Q: What does r2SCAN+D3(BJ) give for Cs3KRb2Au3I3 [Cm] (remark: doubtful)?
A: The orientationally averaged effective hole mass (harmonic average) is 7.353 m0.

Q: What does vdW-DF3-opt1 give for Cd1 S5 Sn4 [I4] (remark: doubtful: the gap is so narrow that the bands may be inverted)?
A: The orientationally averaged effective hole mass (harmonic average) is 0.238 m0.

Q: What does TASK give for Al1 Cu1 Sn1 Te4 [I-4]?
A: The orientationally averaged effective hole mass (harmonic average) is 0.371 m0.

Task: estimate the r2SCAN result for K1 P2 Rb1 Zn2 [P-3m1].
Answer: orientationally averaged effective hole mass (harmonic average) 0.220 m0

Task: estimate the r2SCAN result for Cd3 Hg1 S1 Se3 [Pm].
Answer: orientationally averaged effective hole mass (harmonic average) 0.213 m0, highest Γ-point phonon frequency of the simulation cell 262.0 1/cm and energy relative to the composition-weighted average of Cd4SSe3 and Hg4SSe3 in their Pm forms 7.436 meV per atom

Q: What does r2SCAN+D3(BJ) give for Al1 Br5 Cl1 Lu1 [P1] (remark: doubtful)?
A: The orientationally averaged effective hole mass (harmonic average) is 1.612 m0.

Task: estimate the EV93 result for As5 Ga4 In1 [I-4m2].
Answer: orientationally averaged effective hole mass (harmonic average) 0.112 m0

Q: What does TASK give for Ba1 H1 Sb1 Zn1 [P3m1]?
A: The orientationally averaged effective hole mass (harmonic average) is 0.232 m0.

Task: estimate the LDA result for Al5 As1 P2 Sb2 [R3m].
Answer: orientationally averaged effective hole mass (harmonic average) 0.268 m0

Q: What does TASK give for Ge1 Si4 Sn1 [Imm2]?
A: The orientationally averaged effective hole mass (harmonic average) is 0.169 m0.

Q: What does PBEsol give for Y2ScInN4 [Pmmm]?
A: The orientationally averaged effective hole mass (harmonic average) is 0.414 m0, the GH is 119.4 GPa, the aggregate Young's modulus Y (VRH) is 292.3 GPa, the Poisson's ratio (Voigt–Reuss–Hill average) is 0.224 and the longitudinal wave speed cL in a polycrystal is 7.361 km s⁻¹.

Q: What does HSE06 give for Ba2 La2 O2 S1 Se2 [C2/m] (remark: doubtful)?
A: The orientationally averaged effective hole mass (harmonic average) is 1.194 m0.

Task: estimate the r2SCAN result for Ga2Al4AsSb5 [P3m1].
Answer: orientationally averaged effective hole mass (harmonic average) 0.151 m0

Task: estimate the AM05 result for Rb2NaTiOF5 [I4mm].
Answer: orientationally averaged effective hole mass (harmonic average) 4.292 m0

Q: What does LDA give for Ge1 Hf1 O4 [I4_1/amd]?
A: The orientationally averaged effective hole mass (harmonic average) is 2.252 m0, the GH is 93.34 GPa, the aggregate Young's modulus Y (VRH) is 247.2 GPa, the elastic stiffness constant C11 is 409.5 GPa and the elastic stiffness constant C12 is 93.21 GPa.

Q: What does r2SCAN give for Ba3 O6 W1 [R-3] (remark: doubtful)?
A: The orientationally averaged effective hole mass (harmonic average) is 3.994 m0.

Q: What does HSE06 give for Be1 Ca1 F4 [I4_1/a] (remark: doubtful)?
A: The orientationally averaged effective hole mass (harmonic average) is 5.520 m0.

Task: estimate the PBEsol result for Pb2ScNbO6 [P4/mmm] (remark: doubtful).
Answer: orientationally averaged effective hole mass (harmonic average) 0.453 m0

Q: What does r2SCAN give for In4S2Te3Se [P1] (remark: doubtful)?
A: The orientationally averaged effective hole mass (harmonic average) is 0.507 m0.

Q: What does vdW-DF-C09 give for Al2 Se1 Te3 Zn1 [P1] (remark: doubtful)?
A: The orientationally averaged effective hole mass (harmonic average) is 0.312 m0.

Q: What does MVS give for β-Sn3N4 (remark: doubtful)?
A: The orientationally averaged effective hole mass (harmonic average) is 2.543 m0.

Task: estimate the r2SCAN result for Cu1 Sc1 Si1 Te4 [I-4].
Answer: orientationally averaged effective hole mass (harmonic average) 1.427 m0

Q: What does vdW-DF2 give for Al1 Na1 S2 [R-3m]?
A: The orientationally averaged effective hole mass (harmonic average) is 0.822 m0.

Task: estimate the PBEsol+D3(BJ) result for Mg2ZnCdS4 [I-4].
Answer: orientationally averaged effective hole mass (harmonic average) 0.490 m0

Q: What does PBEsol give for H4 K1 Mg1 Rb1 [I4mm] (remark: doubtful)?
A: The orientationally averaged effective hole mass (harmonic average) is 1.405 m0.

Q: What does MS-PBEl give for H6 K2 Mg1 Zn1 [Fm-3m]?
A: The orientationally averaged effective hole mass (harmonic average) is 0.537 m0.

Q: What does SCAN give for HfTiSe4 [P21]?
A: The orientationally averaged effective hole mass (harmonic average) is 0.315 m0.

Task: estimate the OFR2 result for Al1 Ba1 Nb1 O6 Sr1 [F-43m] (remark: doubtful).
Answer: orientationally averaged effective hole mass (harmonic average) 1.178 m0

Task: estimate the AM05 result for Br1 Ca2 I1 O1 [C2/m].
Answer: orientationally averaged effective hole mass (harmonic average) 0.843 m0

Q: What does r2SCAN give for C3 Si2 Ti1 [P3m1]?
A: The orientationally averaged effective hole mass (harmonic average) is 0.779 m0.

Task: estimate the r2SCAN result for Ge1 Mg1 O3 [R32] (remark: doubtful: two programs disagree under PBEsol).
Answer: orientationally averaged effective hole mass (harmonic average) 2.574 m0

Task: estimate the MS-B86bl result for Ca1 Hf1 O6 Pb1 Zr1 [Cm].
Answer: orientationally averaged effective hole mass (harmonic average) 1.820 m0